DFT results

crystal	symmetry	method	formation energy [eV/atom]
LaRh6AlGe3	P-6m2	r²SCAN	-0.83
Mo5N6	P63/mcm	r²SCAN	-0.59
Os4B5	P63/mmc	r²SCAN	-0.23
Ba2CaH6	P-62m	r²SCAN	-0.62